DFT results

formula	space group	system	theory	remark	result
Mg2C3	Pnnm	+2% biaxial strain in the (001) plane, other dimensions held	LMBJ	doubtful	mh* (harmonic average over directions) 1.422 mₑ
hexagonal MgHfTe₂	P6₃/mmc, No. 194	-	r²SCAN+rVV10	-	N(E) within ~0.2 eV of EF 0.026 states/eV per atom
tetragonal MgZrIrRh	P4̄2m, No. 111	-	r²SCAN+rVV10	-	N(E) within ~0.4 eV of EF 0.299 states/eV per atom
cubic scandium dodecaboride (ScB₁₂)	Fm3̄m, No. 225	under 6 GPa pressure	PBEsol	-	N(E) within ~0.4 eV of EF 0.078 states/eV per atom
trigonal Fe₃Co₄Ge₂	P3̄m1, No. 164	-	r2SCAN	-	theoretical band gap 0.0 eV
hexagonal BaSrO₂	P6̄m2, No. 187	+1% [112̄0] uniaxial strain	PBEsol	-	theoretical lowest direct band-gap energy E_dir 2.834 eV
tetragonal tin monotelluride (SnTe)	I4/mmm, No. 139	-	r2SCAN	-	N(E) within ~0.2 eV of EF 0.158 states/eV per atom; average vF 4.773 10⁵ m/s
tetragonal Mg₄CuGa	I422, No. 97	+0.8% isotropic strain within the (110) plane	PET-OMAD-S (machine-learned potential)	-	mean atomic volume 19 Å^3/atom
monoclinic aluminium niobate	-	+1.5% [010] uniaxial strain	r2SCAN	doubtful	effective mass of electrons 1.34 mₑ
TaRu2RhAl2	P4mm	-	r2SCAN	-	volumetric mass density 10.48 g cm⁻³; mean NN distance 2.615 Å; a-axis lattice constant 3.085 Å; cell length c 8.991 Å; mean distance between the tantalum site and the 14 closest atoms 2.852 Å
2H-strontium nickelate	-	-	PBEsol	-	effective mass of electrons 1.22 mₑ
kesterite Ag₂ZnSiS₄	-	-1.5% isotropic strain within the (001) plane	SevenNet-l3i5 (machine-learned potential)	-	strain energy 1.837 meV per atom; mean in-plane normal stress in the tension-positive convention -0.927 GPa